First-principles data

r2SCAN run on Hf2Ga3 (I4/mmm) finished: transport spin polarisation P_t (negative for minority spin) = 0.00 %, lowest intraband plasma frequency over all polarization directions = 2.97 eV, largest principal plasma frequency = 6.08 eV, electron mean free path–resistivity product λρ_0 = 10.7 10⁻¹⁶ Ω m², minimum ρλ over the transport axes = 8.4 10⁻¹⁶ Ω m², resistivity–mean free path product along the least favorable axis = 22.7 10⁻¹⁶ Ω m²
r2SCAN+rVV10 run on BaGe7P12 (R-3, No. 148) finished: volume = 21 Å^3/atom